Simulation summary

According to r²SCAN+rVV10, a free-standing (011) slab of antipolar orthorhombic (Pbca) ZrO2 with 5 cation layers (orientation given in the axes of a 10.1 × 5.3 × 5.1 Å cell, both faces clean) (remark: the same calculation in HSE06 missed its lab check; the k-mesh can miss a band edge) has an IP (bulk VBM, average of both sides) of 6.76 eV.
According to HSE06 on r²SCAN+rVV10 geometries, a vacuum-separated HfO2 (001) slab containing 3 cation planes and constructed from the non-centrosymmetric orthorhombic structure (space group Pca2_1) (polar axis along c, 1×2 supercell, 1 O²⁻ transferred from the negative to the positive surface per 52 Å²) (remark: not checked against measurements; it may have no barrier to the lower form; only metastable; the k-mesh can miss a band edge) has an ionisation energy EI on the P+ side of 8.76 eV, an ionisation energy at the polarisation's negative face of 7.92 eV, an EA of the positively polarized surface of 4.02 eV, an electron affinity of the negative polar surface of 3.17 eV and a computed energy gap (counting any surface states) of 4.7 eV.
At the r²SCAN+rVV10 level, a (11-20) slab in vacuum with 10 cation layers cleaved from bulk wurtzite AlN (space group P6_3mc) (after adsorption of 4 H2O per 27 Å² on each of the two surfaces) (remark: not checked against measurements; some molecules are loosely bound and turn easily; sensitive to the arrangement of H; the k-mesh can miss a band edge) shows an average ionization potential of the two surfaces of 6.83 eV, a mean of the top- and bottom-surface EAs of 2.13 eV and a computed energy gap (counting any surface states) of 4.7 eV.
According to r²SCAN+rVV10, free-standing Al2O3(-201) (θ parent phase, C2/m, thickness of 2 cation layers) (orientation given in the axes of a 11.8 × 2.9 × 5.6 Å cell, both faces clean) (remark: not checked against measurements; the film left that phase as it relaxed, and what it became depends on the search; the k-mesh can miss a band edge) has an ionisation energy on the higher-vacuum-level side of 8.51 eV, a depth of the valence band maximum below the lower of the two surface vacuum levels of 6.86 eV, an electron affinity (EA) at the higher-vacuum-level face of 4.05 eV, an electron affinity (E_vac − EC), lower-E_vac surface of 2.41 eV and a computed energy gap (counting any surface states) of 4.5 eV.
At the one-shot HSE06 on r²SCAN+rVV10 orbitals and geometries level, a cubic MgO (100) slab model (rock salt, Fm-3m, 8 cation layers, no substrate) (unpassivated) (remark: not checked against measurements; the k-mesh can miss a band edge) shows an average ionization potential of the two surfaces of 6.26 eV, a mean of the top- and bottom-surface EAs of 1.15 eV and a computed energy gap (counting any surface states) of 5.1 eV.
According to one-shot HSE06 on r²SCAN+rVV10 orbitals and geometries, a free-standing (-111) slab of monoclinic (P21/c) Hf0.5Zr0.5O2 with 5 cation layers (alternating Hf and Zr planes, +1.5% biaxial strain, clean surfaces) (remark: not checked against measurements; the k-mesh can miss a band edge) has an average ionization potential of the two surfaces of 7.51 eV, a mean of the top- and bottom-surface EAs of 2.30 eV and a computed energy gap (counting any surface states) of 5.2 eV.
At the one-shot HSE06 on r²SCAN+rVV10 orbitals and geometries level, a free-standing (112) film of 6 cation layers cut from anatase (I41/amd) TiO2 (with 1 × (3 O replaced by 2 N) on each face per 29 Å² cell) (remark: this method missed its lab check; the k-mesh can miss a band edge) shows an IP (bulk VBM, average of both sides) of 7.79 eV.
At the one-shot HSE06 on r²SCAN+rVV10 orbitals and geometries level, a t-HfO2 (101) slab in vacuum (P42/nmc, 6 cation layers) (indexed on a 3.6 × 3.6 × 5.2 Å cell, 1×2 cell, bare, doped with 2 Y for Hf and 1 O vacancy per 89 Å² cell, dopants in the outermost cation layer) (remark: not checked against measurements; the doped film is only metastable; the k-mesh can miss a band edge) shows an ionization potential (IP) at the face nearest the dopants of 7.79 eV, an IP (far surface) of 7.93 eV, a surface electron affinity on the side of the slab closer to the dopants of 1.67 eV, a far-side electron affinity of 1.82 eV and a computed energy gap (counting any surface states) of 6.1 eV.